crystal & symmetry & functional & result \\
\hline
GaRhMg & P6̄2m, No. 189 & PET-MAD-S 1.6 (machine-learned potential) & min. optical phonon freq. at Γ (imag. as negative) 72.39 cm⁻¹ \\
Mg2RuAl & P63/mmc & HSE12s & calculated energy band gap 0.00 eV \\